Calculated properties

DFT-PBEsol run on Ti7Nb3, (100) film, about 13 Å thick (on the ordered crystal's own axes), with Mn for the outermost Ti finished: density of states within about 0.2 eV of the Fermi energy = 1.412 states/eV per atom, spin polarisation near the Fermi level = 0.71 %
DFT-PBEsol run on Ag8In (I4/mmm) finished: lowest optical-branch frequency at the BZ center (negative for an imaginary mode) = 86.30 cm^-1
r2SCAN+rVV10 run on Ba₃Sc₂Bi₄ (#12), neutral bismuth vacancy (V(Bi)) (6-fold site), 27 atoms per supercell, pure elements as reference (remark: doubtful: it includes the strain energy of another functional's geometry) finished: formation energy = 2.3 eV
DFT (r2SCAN) run on CdHg₂Se₃ (#9) finished: average distance from Se to its 4 nearest neighbors = 2.674 Å
DFT (r2SCAN) run on VPt₉Pd₂ (#123), gold replacing platinum (Au(Pt)) (site 4 of 4), 1/36 substitution finished: density of states within about 0.4 eV of the Fermi energy = 1.212 states/eV per atom, spin polarisation near the Fermi level = 16.03 %, largest atomic spin magnetic moment = 1.524 μ_B
BEEF-vdW run on HfTaNbN₃ (#156), neutral niobium vacancy (V(Nb)) (site 2 of 2), 48 atoms per supercell finished: density of states within about 0.4 eV of the Fermi energy = 0.312 states/eV per atom
N12 run on Cu₂ZnGeTe₄ (#82) finished: calculated max. energy gap near E_F = 0.348 eV, calculated energy of the lowest unoccupied state relative to the highest occupied state = 0.000 eV
r2SCAN+D3(BJ) run on ScCuSSe(100) surface (#12), t_film = 6.2 Å finished: calculated min. direct gap = 0.958 eV